In₂S₃ analogue of monolayer α-In₂Se₃, at -1% biaxial strain, in a form with sixfold metals and the middle anion moved along a lattice vector, on the polar form's lattice by r2SCAN (remark: not checked against measurements) → energy relative to the polar form -8.63 meV per 5-atom cell
Ga₂Se₃ analogue of monolayer α-In₂Se₃, at -4% biaxial strain, in a form with sixfold metals and the middle anion centred (AbCaB), on the polar form's lattice by r2SCAN (remark: not checked against measurements) → energy relative to the polar form 337.04 meV per 5-atom cell